Ag2NpI8 (No. 12)
functional: DFT-HSE06
calculated smallest direct gap: 1.80 eV

Ag3NbO4 (No. 31)
functional: r2SCAN shifted to the HSE06 gap
refractive index extrapolated to infinite wavelength: 2.11
high-frequency dielectric constant: 4.44
refractive index at 589 nm: 2.18
Δn (long-wavelength limit): 0.028
589 nm birefringence: 0.030
direct-transition absorption onset at α = 1 × 10⁴ cm⁻¹: 3.36 eV